Simulation summary

| Compound | Functional | Remark | Result |
|---|---|---|---|
| single Na atom on freestanding pristine monolayer 1H-MoSe2 | r2SCAN+rVV10 | not checked against measurements | energy barrier for passing through the monolayer from the landing site 5.74 eV |
| Sb/1H-WS2 free-standing monolayer with a four-S vacancy cluster made of two adjacent empty columns (one Sb atom) | rev-vdW-DF2 on r2SCAN+rVV10 geometries | not checked against measurements | energy barrier for passing through the monolayer from the landing site 3.92 eV |
| one Ni atom on free-standing monolayer h-BN with a single B vacancy, at 4% biaxial tension | r2SCAN+rVV10 | not checked against measurements; assumes that the spin changes freely; leaving the opening costs more | energy barrier for passing through the monolayer from the landing site 0.29 eV |
| one Sn atom on free-standing graphene with a trivacancy | RPBE on r2SCAN+rVV10 geometries | not checked against measurements; leaving the opening costs more | energy barrier for passing through the monolayer from the landing site 1.14 eV |
| lone zirconium adatom on suspended monolayer graphene with a subnanometre pore of one missing C6 ring, its 6 rim atoms replaced by oxygen | r2SCAN+rVV10 | not checked against measurements; the atom falls into the opening, which then holds it; a hop in from further out wasn't calculated; leaving the opening costs more | energy barrier for passing through the monolayer from the landing site 0.00 eV |
| isolated Al adatom on free-standing 1H-phase monolayer MoS2 with one S vacancy in the top surface, strained biaxially by +6% (tensile) | r2SCAN+rVV10 | not checked against measurements; from below, a trap on the path costs more to leave; assumes that the spin changes freely | penetration barrier from above, relative to the landing site 2.08 eV; through-layer migration barrier for an atom landing on the lower face, relative to its landing site 0.96 eV |
| atomic boron (one atom) on a pristine freestanding monolayer h-BN nanosheet | rev-vdW-DF2 on r2SCAN+rVV10 geometries | r2SCAN+rVV10 missed the one such barrier measured; bonds of the sheet break open; the atom probably desorbs more easily than it passes; changing places with one of the sheet's atoms may be far easier; partly strain, at r2SCAN+rVV10's lattice constant | energy barrier for passing through the sheet from the landing site 1.73 eV |
| lone titanium atom on a free-standing one-layer 1H-MoTe2 membrane with one vacant Te column (two Te atoms missing) | r2SCAN+rVV10 | not checked against measurements; assumes that the spin changes freely; leaving the opening costs more | energy barrier for passing through the monolayer from the landing site 0.94 eV |
| one W atom on free-standing graphene with a single C vacancy under 2% biaxial tensile strain | RPBE on r2SCAN+rVV10 geometries | not checked against measurements; leaving the opening costs more | energy barrier for passing through the monolayer from the landing site 3.87 eV |
| single Cu atom on unsupported 1H-phase WSe2 monolayer with a W vacancy and three of the Se atoms bonded to it also missing, cut from the upper face | r2SCAN+rVV10 | not checked against measurements; leaving the opening costs more; this method shows no barrier at that structure | through-layer migration barrier for an atom landing on the lower face, relative to its landing site -0.01 eV |
| one K atom on free-standing monolayer 1H-WS2 with two S vacancies, one in each face and as close as they can be | RPBE on r2SCAN+rVV10 geometries | not checked against measurements | energy barrier for passing through the monolayer from the landing site 9.76 eV |
| one Zn atom on free-standing monolayer 1H-MoS2 with two neighbouring S vacancies in the upper face | HSE06+rVV10 on r2SCAN+rVV10 geometries | not checked against measurements; assumes that the spin changes freely | penetration barrier from above, relative to the landing site 3.79 eV; through-layer migration barrier for an atom landing on the lower face, relative to its landing site 2.69 eV |
| one Pb atom on free-standing graphene with a six-atom hole (one ring) whose 6 rim atoms each carry one H | rev-vdW-DF2 on r2SCAN+rVV10 geometries | not checked against measurements | energy barrier for passing through the monolayer from the landing site 1.88 eV |
| Cd adatom on freestanding O-doped divacancy graphene with 4 O atoms substituted at the vacancy edge | RPBE on r2SCAN+rVV10 geometries | not checked against measurements | energy barrier for passing through the monolayer from the landing site 2.91 eV |
| isolated Cr atom on suspended defect-free single-layer h-BN, strained 4% biaxially in tension | r2SCAN+rVV10 | not checked against measurements; assumes that the spin changes freely | energy barrier for passing through the monolayer from the landing site 4.64 eV |
| single Mn atom on suspended single-layer 1H-WS2 with one V_S in the top face | r2SCAN+rVV10 | not checked against measurements; assumes that the spin changes freely | penetration barrier from above, relative to the landing site 5.47 eV; through-layer migration barrier for an atom landing on the lower face, relative to its landing site 3.46 eV |